With HSE06, we obtain for near-interfacial V_O in an amorphous SiO₂/InGaZnO₄ bilayer, both layers amorphous (z = 2.2 Å into a-InGaZnO₄ (z = 0 at interface 2), bonding neighbors: 1 Ga, 2 Zn) (remark: one site in one model; one charge is only metastable; the glass itself may hold the carrier; the defect moves or rebonds away from this site; not converged with the cell's size; an unsure charge correction; a lower structure may be missing; this method missed its lab check) a +2/+1 trap level above the valence band edge of amorphous InGaZnO₄ of 3.43 eV, a conduction band minimum of amorphous InGaZnO₄ minus the (+2/+1) charge transition level of -0.81 eV, a +2/+1 trap level above the valence band edge of amorphous SiO₂ of 4.60 eV, a conduction band minimum of amorphous SiO₂ minus the (+2/+1) charge transition level of 2.87 eV, a +2/0 trap level above the valence band edge of amorphous InGaZnO₄ of 2.77 eV and a conduction band minimum of amorphous InGaZnO₄ minus the (+2/0) charge transition level of -0.14 eV.